Simulation summary

ScVO4 (space group Cmcm), at 600 K
functional: DFT-r2SCAN
lattice thermal conductivity: 5.0 W/(m K)
isotopically pure lattice thermal conductivity: 5.0 W/(m K)
lattice thermal conductivity in 100 nm grains: 4.1 W/(m K)
lattice thermal diffusivity: 1.7 mm²/s
isochoric heat capacity: 2.88 MJ/(m³ K)
heat capacity weighted anharmonic linewidth percent of frequency: 3.3

La3YS6 (space group R-3, rhombohedral), at T = 300 K
functional: r²SCAN+rVV10
lattice thermal conductivity (a): 3.9 W/(m K)
lattice thermal conductivity (b): 3.9 W/(m K)
lattice thermal conductivity (c): 3.1 W/(m K)

1:2 ordered perovskite Ba3ZnTa2O9, at T = 600 K
functional: DFT-r2SCAN
lattice thermal conductivity: 2.6 W/(m K)
isotopically pure lattice thermal conductivity: 2.6 W/(m K)
lattice thermal conductivity in 100 nm grains: 2.4 W/(m K)
lattice thermal diffusivity: 0.93 mm²/s
isochoric heat capacity: 2.85 MJ/(m³ K)
heat capacity weighted anharmonic linewidth percent of frequency: 4.4

Zn2CrV3O8 (space group R-3, rhombohedral), at T = 300 K
functional: r²SCAN+U
lattice thermal conductivity (a): 24 W/(m K)
lattice thermal conductivity (b): 24 W/(m K)
lattice thermal conductivity (c): 25 W/(m K)

NdNbO4 (space group C2/c), at 300 K
functional: DFT-r2SCAN
lattice thermal conductivity: 3.7 W/(m K)
isotopically pure lattice thermal conductivity: 3.7 W/(m K)
lattice thermal conductivity in 100 nm grains: 3.0 W/(m K)
lattice thermal diffusivity: 1.6 mm²/s
isochoric heat capacity: 2.38 MJ/(m³ K)
heat capacity weighted anharmonic linewidth percent of frequency: 2.7

Ba3InCl3F6 (space group P63/m, hexagonal), at T = 300 K
functional: DFT-r2SCAN
lattice thermal conductivity (a): 0.96 W/(m K)
lattice thermal conductivity (b): 0.96 W/(m K)
lattice thermal conductivity (c): 1.9 W/(m K)

kusachiite (Bi2CuO4), at T = 600 K
functional: DFT-r2SCAN
lattice thermal conductivity (a): 2.4 W/(m K)
lattice thermal conductivity (b): 2.4 W/(m K)
lattice thermal conductivity (c): 2.8 W/(m K)

CaGa4O7 (space group C2/c, monoclinic), at T = 300 K
functional: DFT-r2SCAN
lattice thermal conductivity (a): 6.1 W/(m K)
lattice thermal conductivity (b): 6.0 W/(m K)
lattice thermal conductivity (c): 9.2 W/(m K)

rankinite (Ca3Si2O7), at T = 600 K
functional: DFT-r2SCAN
lattice thermal conductivity: 1.3 W/(m K)
isotopically pure lattice thermal conductivity: 1.3 W/(m K)
lattice thermal conductivity in 100 nm grains: 1.3 W/(m K)
lattice thermal diffusivity: 0.47 mm²/s
isochoric heat capacity: 2.76 MJ/(m³ K)
heat capacity weighted anharmonic linewidth percent of frequency: 7.9

Cu2GaAlTe4 (space group I-42m, tetragonal), at T = 300 K
functional: r²SCAN+rVV10
lattice thermal conductivity: 13 W/(m K)
isotopically pure lattice thermal conductivity: 13 W/(m K)
lattice thermal conductivity in 100 nm grains: 5.2 W/(m K)
lattice thermal diffusivity: 8.6 mm²/s
isochoric heat capacity: 1.46 MJ/(m³ K)
heat capacity weighted anharmonic linewidth percent of frequency: 0.98

SrFeRuO6 (space group P312, trigonal), at T = 600 K
functional: r²SCAN+U
lattice thermal conductivity: 3.6 W/(m K)
isotopically pure lattice thermal conductivity: 3.6 W/(m K)
lattice thermal conductivity in 100 nm grains: 3.0 W/(m K)
lattice thermal diffusivity: 1.2 mm²/s
isochoric heat capacity: 2.92 MJ/(m³ K)
heat capacity weighted anharmonic linewidth percent of frequency: 2.9

Li4Al3Si3O12Cl (space group P-43n), at 300 K
functional: DFT-r2SCAN
lattice thermal conductivity: 8.1 W/(m K)
isotopically pure lattice thermal conductivity: 8.1 W/(m K)
lattice thermal conductivity in 100 nm grains: 4.4 W/(m K)
lattice thermal diffusivity: 3.9 mm²/s
isochoric heat capacity: 2.09 MJ/(m³ K)
heat capacity weighted anharmonic linewidth percent of frequency: 1.8